DFT results

vdW-DF-cx gives Mg4ZnCdO6 [C2] (remark: doubtful: it includes the strain energy of another functional's geometry) a mixing enthalpy with respect to C2/c Mg2ZnO3 and C2/c Mg2CdO3 of 9.260 meV per atom.